Simulation summary

formula & system & theory & remark & result \\
\hline
Pt(001)/P4mm-BaTiO$_3$(001)/Pt(001) junction in short circuit & 17-cation-layer film, BaO termination, biaxial epitaxial strain of -1%, fcc-Pt strained to the film lattice, abrupt monodomain model & RPBE on r2SCAN+rVV10 geometries & not checked against measurements & out-of-plane electric field in the film (negative if it opposes the polarization) 1.2 MV/cm \\
Mn(OH)(CO)3(g) dissociating to Mn(CO)3(g) and OH(g) & - & r2SCAN-D4//ωB97X-D3(BJ) & not checked against measurements; the double hybrid and the other functionals disagree & bond dissociation energy at 0 K 4.41 eV \\